## Rb2CaMgBi2 (space group P-4m2)
optB88-vdW results
remark: without LO-TO splitting
top optical phonon: 213 cm-1

## Pb4MgS3Se2 (space group #107), sheared by +1.5% between the [100] and [001] axes
r²SCAN+rVV10 results
remark: doubtful: the cells may differ in a second way, such as a distortion that only some of them made, so their differences needn't come from the stated change
mean electron mass: 0.38 m_e

## GaSe2 (space group #1), +0.8% [100] uniaxial strain
hybrid DFT (HSE06) results
volume: 26.9 Å³/atom

## PbSnS2 (space group #38), (001)-plane biaxial strain: +1%
r²SCAN+rVV10 results
volume: 25.1 Å³/atom

## Pb5SSe2Te2 (space group #166), R-3m ordered phase, 14% dissimilar pairs
MACE-MPA-0 (machine-learned potential) results
volume: 31.6 Å³/atom

## Cs2LiIrO6 (space group #225)
DFT-LDA results
remark: doubtful: it includes the strain energy of another functional's geometry
energy of formation: -1.34 eV/atom

## La2Y2O4I3Br (space group #107)
G0W0+BSE results
remark: doubtful
binding energy of the lowest direct exciton: 0.664 eV
energy of the lowest bright exciton: 5.010 eV
refractive index at 589 nm with excitons: 2.041

## beta-CsPbBr3, uniaxial [100] strain of -3%, laterally clamped
hybrid DFT (HSE06) results
mean distance to the nearest neighbour: 3.128 Å
shortest distance from Pb to its first shell of neighbours: 2.978 Å
longest distance from Pb to its first shell of neighbours: 3.017 Å

## NiAgPd2Sn2 (space group #156)
SCAN+rVV10 results
remark: doubtful: it includes the strain energy of another functional's geometry
energy of formation: -0.28 eV/atom

## La3Ru2Zn4 (space group #12)
PET-OMat-S (machine-learned potential) results
bulk modulus: 61 GPa

## Sc5Pt4Mg (space group #123)
MACE-MPA-0 (machine-learned potential) results
energy of formation: -1.01 eV/atom

## TaMnAu6 (space group C2/m)
PBEsol+DMFT results
largest lasting moment of a d shell in the paramagnet: 3.903 μB
largest instantaneous moment of a d shell: 3.978 μB

## FeCo2Pt4Ni (space group #10)
DFT (PBEsol) results
density of states within about 0.2 eV of the Fermi level: 1.146 states/eV per atom
spin polarisation near the Fermi level: -56.74 %
largest spin moment on one atom: 2.865 μB

## Sn2VSe5S (space group #8)
HSE06+D3(BJ) results
net moment: 0.11 μB/atom

## Fe7Ni (space group I4/mmm)
DFT (PBEsol) results
density of states within about 0.2 eV of the Fermi level: 1.146 states/eV per atom
spin polarisation near the Fermi level: -9.20 %
largest spin moment on one atom: 2.442 μB
magnetocrystalline anisotropy (positive for an easy axis): -0.038 meV/atom
magnetocrystalline anisotropy per volume (positive for an easy axis): -0.549 MJ/m³
orbital moment of the most magnetic element: 0.045 μB

## HfNb2Si2C5 (space group P3m1)
hybrid DFT (HSE06) results
density of states within about 0.2 eV of the Fermi level: 0.267 states/eV per atom

## LiGaSnSe4 (space group #40)
DFT (r2SCAN) results
mean electron mass: 0.18 m_e

## In2Al3As4Sb (space group #44)
WC results
computed band gap: 0.63 eV

## HfFeRhIn (space group F-43m), on the lattice of HfFeRhAl
SCAN results
density of states within about 0.2 eV of the Fermi level: 0.122 states/eV per atom
largest spin moment on one atom: 0.246 μB

## Nb4Al3 (space group #191)
HSE12 results
volume: 16.4 Å³/atom

## Mg2Ge5ZnO8 (space group #99), at a pressure of 1.5 GPa
r²SCAN+rVV10 results
computed smallest direct gap: 1.326 eV

## Zr2PtIr3Si4 (space group #115)
hybrid DFT (HSE06) results
elastic constant C33: 305.5 GPa
elastic constant C44: 81.17 GPa
Poisson's ratio (Hill average): 0.355
longitudinal speed of sound in a polycrystal: 5.358 km/s
transverse speed of sound in a polycrystal: 2.540 km/s
elastic Debye temperature: 340.4 K

## RbKCu2C4 (space group P-4m2), at 6 GPa
hybrid DFT (HSE06) results
change in volume: -22.79 %

## Mo3Rh (space group Pm-3n)
DFT (PBEsol) results
remark: without LO-TO splitting
top optical phonon: 280 cm-1